First-principles data

YbGd2In3 (P-3m1) / r²SCAN (remark: 4f moments left out) / density of states within about 0.4 eV of the Fermi level 0.555 states/eV per atom / spin polarisation near the Fermi level 10.85 % / largest spin moment on one atom 6.930 μB
Ti<sub>3</sub>In (Fm-3m), neutral indium-site vacancy, 32-atom supercell / GGA-PBEsol / density of states within about 0.4 eV of the Fermi level 1.410 states/eV per atom / spin polarisation near the Fermi level -0.58 % / net spin moment of the cell 13.47 μB / largest spin moment on one atom 1.448 μB
Y<sub>2</sub>MnNi<sub>4</sub>P<sub>3</sub> (P-4m2) / HSE12s / density of states within about 0.4 eV of the Fermi level 0.349 states/eV per atom / spin polarisation near the Fermi level 2.47 % / largest spin moment on one atom 4.305 μB
Mg<sub>2</sub>IrAl<sub>3</sub> (R-3m), silver substituting for iridium, 1 out of 8 / DFT-LDA / density of states within about 0.4 eV of the Fermi level 0.367 states/eV per atom